Simulation summary

| formula | space group | functional | remark | highest zone-center phonon [cm⁻¹] |
|---|---|---|---|---|
| NiZnGa₂ | P3̄m1 | PET-MAD-S 1.6 (machine-learned potential) | without LO-TO splitting | 297 |